First-principles data

ThTe2I2 in #12, 2D form, 1 monolayer by r2SCAN+D3(BJ) → avg. NN distance r_NN 2.999 Å, vertical distance between the top and bottom atoms 4.948 Å, lattice constant a 7.767 Å, b-axis lattice constant 14.33 Å
CrTaO4 in Cmmm by PET-OMat-S (machine-learned potential) (remark: without LO-TO splitting) → highest Γ-point phonon frequency 791 cm⁻¹
TiSn2Se6 in #164 by r2SCAN+D3(BJ) → heat of formation -0.70 eV atom⁻¹
ordered W0.5Mo0.5Te2 in #11, tantalum at the tungsten position (TaW), 1 out of 4 by PBE (remark: doubtful: it includes the strain energy of another functional's geometry) → substitution energy -0.87 eV
TiSi(10-10) surface in #194, slab thickness = 11.8 Å by PBE (remark: doubtful: it includes the strain energy of another functional's geometry) → surface energy γ 1.36 J/m2
In4TeSeS2 in #8 by r2SCAN+D3(BJ) → volume 29.9 Å3/atom
TiMoN2 in #156 by revPBE → DOS near E_F (about ±0.4 eV) 0.508 states/eV per atom, maximum atom-resolved spin moment 0.004 μ_B
In3GaP2As2(010) surface in #8, slab thickness = 8.3 Å by PBEsol → valence band maximum below the vacuum level 5.11 eV
WSeTe in #164, 2D form, 2-layer slab by rVV10 → cleaving energy 0.48 J/m2
TiSSe, sheet by PBEsol → lattice constant a 3.361 Å, vertical distance between the top and bottom atoms 3.109 Å
PbSnSSe(11-20) surface in #160, slab thickness = 10.5 Å by WC → conduction band minimum below the vacuum level 3.87 eV
In2Ga2SSe3 in #8 by PBE0@PBE → calculated bandgap energy 1.86 eV
ordered Ge0.5Si2.5N4 in #6 by RPBE+D3 → calculated largest E_g near the Fermi energy 3.902 eV, calculated E_gap (HOMO-LUMO) 3.902 eV
vacancy-ordered double perovskite Cs2TeCl6(111) surface in #225, slab thickness = 18.1 Å by PBE → conduction band minimum below the vacuum level 3.59 eV
BaPb in #63 by PBE (remark: doubtful) → mean Fermi velocity ⟨v_F⟩ 3.980 10⁵ m/s
BAs, silicon at the boron position (SiB) in a sheet, 1 out of 16 by PBE → lattice constant a 3.401 Å, vertical distance between the top and bottom atoms 1.178 Å, average distance from the dopant site to its 3 nearest neighbors 2.348 Å, per-atom area change ΔA/A_0 0.615 %
NbWS3Se in P3m1, neutral Se-on-S antisite (site 1 of 3), 24-atom cell by GFN1-xTB (tight binding) → DOS near E_F (about ±0.4 eV) 0.541 states/eV per atom
CsTeO4 in #141 by PBEsol → DOS near E_F (about ±0.4 eV) 0.832 states/eV per atom
ScAl2P3 in P-6m2 by MS2 (remark: doubtful: the average over energy may be far from the value at the Fermi level itself, and can even change the other way) → DOS near E_F (about ±0.4 eV) 0.169 states/eV per atom
SrZn2Sb2 in P-3m1, neutral Sb vacancy, 30-atom cell by r²SCAN → DOS near E_F (about ±0.4 eV) 0.118 states/eV per atom
Ni2B(101) surface in #140, slab thickness = 6.4 Å by PBEsol → avg. NN distance r_NN 2.018 Å, film thickness t from the outermost nuclear positions 5.168 Å, minimum nearest-neighbour distance 1.973 Å
Ag2Al5 in #166, neutral interstitial nitrogen (N_i), 28-atom supercell by r²SCAN → DOS near E_F (about ±0.4 eV) 0.315 states/eV per atom
Tl3AsSe2S in #8, neutral interstitial lithium (Li_i), 28-atom supercell by r²SCAN → maximum displacement of a host atom from its unrelaxed position 1.080 Å
Mg7La in #123, (001) biaxial strain, ε_∥ = +2% by PBEsol → DOS near E_F (about ±0.4 eV) 0.536 states/eV per atom